Compound & Symmetry & Case & Theory & Remark & Result \\
\hline
MoTe4Br & P-1 & sheet, 2 layers & PBE+D3(BJ) & doubtful & hole effective mass (harmonic mean over directions) 0.647 m₀ \\
GaAlTeO6 & P-42_1m, no. 113 & - & r2SCAN & - & hole effective mass (harmonic mean over directions) 1.378 m₀; isotropic shear modulus μ (Hill approximation) 129.2 GPa; VRH-averaged elastic modulus E 324.6 GPa; C11 304.1 GPa; C12 172.8 GPa \\